{"compound": "Al4Si2C5", "space_group": "R-3m", "method": "DFT (r2SCAN)", "magnetic moment [Bohr magnetons per atom]": 0.00}
{"compound": "IrS2", "space_group": "Pa-3", "method": "DFT (r2SCAN)", "remark": "the magnetic order is undecided", "magnetic moment [Bohr magnetons per atom]": 0.22}
{"compound": "orthorhombic BaPdAs2", "space_group": "Cmcm, orthorhombic", "method": "r2SCAN+rVV10", "magnetic moment [Bohr magnetons per atom]": 0.00}
{"compound": "rhombohedral KCaCeSbO6", "space_group": "R3, rhombohedral", "method": "r2SCAN+rVV10", "magnetic moment [Bohr magnetons per atom]": 0.00}
{"compound": "orthorhombic YRuB2", "space_group": "Pnma, orthorhombic", "method": "r2SCAN+rVV10", "magnetic moment [Bohr magnetons per atom]": 0.00}
{"compound": "monoclinic Na5(HPO4)(PO4)", "space_group": "Cm, monoclinic", "method": "DFT (r2SCAN)", "magnetic moment [Bohr magnetons per atom]": 0.00}
{"compound": "La2PdSb2", "space_group": "P-6m2", "method": "r2SCAN+rVV10", "magnetic moment [Bohr magnetons per atom]": 0.00}
{"compound": "tetragonal CaFeN", "space_group": "P4_2/mmc, tetragonal", "method": "DFT (r2SCAN)", "magnetic moment [Bohr magnetons per atom]": 0.00}
{"compound": "YNiC2", "space_group": "Amm2", "method": "r2SCAN+rVV10", "magnetic moment [Bohr magnetons per atom]": 0.00}
{"compound": "NaSbF4", "space_group": "P2/c", "method": "DFT (r2SCAN)", "magnetic moment [Bohr magnetons per atom]": 0.00}
{"compound": "orthorhombic V3Mo3P2", "space_group": "I222, orthorhombic", "method": "DFT (r2SCAN)", "magnetic moment [Bohr magnetons per atom]": 0.00}
{"compound": "tetragonal potassium tetrafluorochlorate", "space_group": "I4/mcm, tetragonal", "method": "hybrid DFT (HSE06)", "magnetic moment [Bohr magnetons per atom]": 0.00}
{"compound": "tetragonal Cs5ScTe8", "space_group": "I-4, tetragonal", "method": "r2SCAN+rVV10", "magnetic moment [Bohr magnetons per atom]": 0.00}
{"compound": "trigonal Li3Cd2InS4", "space_group": "P-3m1, trigonal", "method": "hybrid DFT (HSE06)", "magnetic moment [Bohr magnetons per atom]": 0.00}
{"compound": "wurtzite ammonium fluoride", "method": "r2SCAN+rVV10", "magnetic moment [Bohr magnetons per atom]": 0.00}
{"compound": "monoclinic CsSbO2", "space_group": "C2/c, monoclinic", "method": "HSE06+D3", "magnetic moment [Bohr magnetons per atom]": 0.00}
{"compound": "chalcopyrite AuInTe2", "method": "r2SCAN+rVV10", "magnetic moment [Bohr magnetons per atom]": 0.00}
{"compound": "trigonal CuMg2TaO5", "space_group": "P31m, trigonal", "method": "DFT (r2SCAN)", "magnetic moment [Bohr magnetons per atom]": 0.00}
{"compound": "hexagonal Hg3AsS4Cl", "space_group": "P6_3mc, hexagonal", "method": "vdW-DF3-opt2", "magnetic moment [Bohr magnetons per atom]": 0.00}
{"compound": "trigonal ScHf4Ti2C", "space_group": "P-3m1, trigonal", "method": "DFT (r2SCAN)", "magnetic moment [Bohr magnetons per atom]": 0.00}
{"compound": "monoclinic Cs3Lu3Hf2S10", "space_group": "Cm, monoclinic", "method": "r2SCAN+rVV10", "magnetic moment [Bohr magnetons per atom]": 0.00}
{"compound": "Th2AgSb3", "space_group": "P-4m2", "method": "DFT (PBEsol)", "magnetic moment [Bohr magnetons per atom]": 0.00}
{"compound": "RbTa2S4", "space_group": "Pmm2", "method": "DFT (r2SCAN)", "magnetic moment [Bohr magnetons per atom]": 0.00}
{"compound": "CsSnO(BO3)", "space_group": "P-62m", "method": "DFT (r2SCAN)", "magnetic moment [Bohr magnetons per atom]": 0.00}